a single Nb adatom on Rh(110)
functional: transition-state theory on RPBE with PBEsol's prefactor
remark: the same calculation in r2SCAN+rVV10 missed its lab check on barriers; the adatom is metastable, as it's lower once it enters or rearranges the surface; the prefactor is assumed, and may be tenfold off
per-path rate constant for adatom exchange with a surface atom at 25 °C: 3.6e+07 s⁻¹
per-path rate constant for adatom exchange with a surface atom at 100 °C: 3.1e+08 s⁻¹
per-path rate constant for adatom exchange with a surface atom at 250 °C: 3.7e+09 s⁻¹
per-path rate constant for adatom exchange with a surface atom at 400 °C: 1.4e+10 s⁻¹

one palladium atom incorporated on the nickel sublattice of NiSi at 3.3 Å below the Ni/Si-terminated (010) face, b < a < c setting
functional: BEEF-vdW on rescaled rev-vdW-DF2 geometries
remark: the same calculation in rev-vdW-DF2 missed its lab check on pure metals
substitution energy of Pd for Ni relative to solid Pd and ferromagnetic bulk Ni: 0.32 eV
solute segregation energy (zero at the corresponding site 5.0 Å deep, negative where this site is more stable): -0.01 eV